When the vapor-phase oxidative addition (OA) step CoCl2 + CH3CH2I → Co(C2H5)Cl2I is calculated with ωB97M-V//ωB97X-D3(BJ) (remark: this method missed its lab check on transition metals' reaction enthalpies; spin-contaminated; a ground state's spin is unsure), the reaction enthalpy ΔH_r (298 K) is 95.0 kJ/mol, the reaction Gibbs free energy (T = 100 °C, p = 1 bar) is 145.7 kJ/mol, the reaction Gibbs free energy (T = 200 °C, p = 1 bar) is 159.6 kJ/mol, the reaction Gibbs free energy (T = 300 °C, p = 1 bar) is 173.4 kJ/mol and the reaction Gibbs free energy (T = 400 °C, p = 1 bar) is 187.0 kJ/mol.
We ran r²SCAN-D4//ωB97X-D3(BJ) on the bimolecular gas-phase exchange ReF6 + Zn(C2H5)2 → Re(C2H5)F5 + Zn(C2H5)F (remark: not checked against measurements; strong spin-orbit coupling is left out) and found that its reaction enthalpy ΔH_r (298 K) is -34.6 kJ/mol.
When the gas-phase reaction CHCCHCCO → CHCCCCO + H is calculated with RPBE//PBE0-D3(BJ), the heat of reaction, ΔH, at 298 K is 301.2 kJ/mol.
We ran CCSD(T)//ωB97X-D3(BJ) on the vapor-phase oxidative addition (OA) step Co(CH2CHCH2)(CO)2 + HI → CoH(CH2CHCH2)I(CO)2 (remark: the same calculation in ωB97M-V missed its lab check on transition metals' reaction enthalpies; a large T1 diagnostic; a species has a lower, rearranged form; the path may end in a higher isomer of the product) and found that its reaction enthalpy ΔH_r (298 K) is -81.7 kJ/mol.
When the bimolecular gas-phase exchange RuO(CH3)2F2 + Al(CH3)3 → RuO(CH3)3F + Al(CH3)2F is calculated with ωB97M-V//ωB97X-D3(BJ) (remark: not checked against measurements), the reaction enthalpy ΔH_r (298 K) is -165.2 kJ/mol, the reaction Gibbs free energy (T = 100 °C, p = 1 bar) is -167.8 kJ/mol, the reaction Gibbs free energy (T = 200 °C, p = 1 bar) is -168.6 kJ/mol, the reaction Gibbs free energy (T = 300 °C, p = 1 bar) is -169.2 kJ/mol and the reaction Gibbs free energy (T = 400 °C, p = 1 bar) is -169.9 kJ/mol.
When the gas-phase protolysis Co(EtCp)2 + HI → Co(EtCp)I + EtCpH (EtCpH: 1-ethylcyclopentadiene) is calculated with PBE0-D3(BJ)//ωB97X-D3(BJ) (remark: the same calculation in ωB97M-V missed its lab check on transition metals' reaction enthalpies), the reaction enthalpy ΔH_r (298 K) is -26.1 kJ/mol.
We ran PBE0-D3(BJ)//ωB97X-D3(BJ) on the insertion channel of the gas-phase SiCl2 + VOCl3 reaction leading to VO(SiCl3)Cl2 (remark: the same calculation in ωB97M-V missed its lab check on transition metals' reaction enthalpies; a species has a lower, rearranged form) and found that its reaction enthalpy ΔH_r (298 K) is -136.6 kJ/mol.
When the gas-phase ligand exchange MoO2F2 + HN(CH3)2 → MoO2(N(CH3)2)F + HF is calculated with PW6B95-D3(BJ)//ωB97X-D3(BJ) (remark: the same calculation in ωB97M-V missed its lab check on transition metals' reaction enthalpies), the reaction enthalpy ΔH_r (298 K) is 12.5 kJ/mol.
We ran r²SCAN-D4//ωB97X-D3(BJ) on the gas-phase protolysis Ru(CH3)Cp(CO)2 + N2H4 → Ru(NH2NH)(CH3)(CO)2 + CpH (remark: the same calculation in ωB97M-V missed its lab check on transition metals' reaction enthalpies) and found that its reaction enthalpy ΔH_r (298 K) is 121.7 kJ/mol.
When the bimolecular gas-phase exchange NbH2F3 + BH3 → NbH3F2 + BH2F is calculated with PBE0-D3(BJ)//ωB97X-D3(BJ) (remark: not checked against measurements), the reaction enthalpy ΔH_r (298 K) is -27.0 kJ/mol.
We ran r²SCAN+rVV10//PBE0-D3(BJ) on the gas-phase reaction CH3CH2N(CH3)CH3 → N(CH3)2 + C2H5 and found that its heat of reaction, ΔH, at 298 K is 286.6 kJ/mol.
When the bimolecular gas-phase exchange RuHF4 + AlH3 → RuH2F3 + AlH2F is calculated with PW6B95-D3(BJ)//ωB97X-D3(BJ) (remark: not checked against measurements; a species has a lower, rearranged form; a species is a high-lying doublet, not what would really form), the reaction enthalpy ΔH_r (298 K) is -96.0 kJ/mol.